Calculated properties

| Compound | Symmetry | System | Functional | Remark | Result | experiment |
|---|---|---|---|---|---|---|
| ReSe4V | P-6m2 | at a pressure of 4.5 GPa | LDA | - | magnetization M 0.00 μ_B/atom | - |
| CrNbS4 | Cmmm | spin polarization neglected | revPBE | - | volume per atom 18.8 Å3/atom | - |
| BePbSSe | P3m1 | - | TPSS | - | reciprocal of the direction-averaged inverse hole effective mass 0.434 m_e | - |
| MgO3Ti | R3m | - | PBEsol | doubtful: it includes the strain energy of another functional's geometry | formation energy from the elements -2.71 eV per atom | MgO3Ti (R-3): formation enthalpy -1573.6 kJ/mol |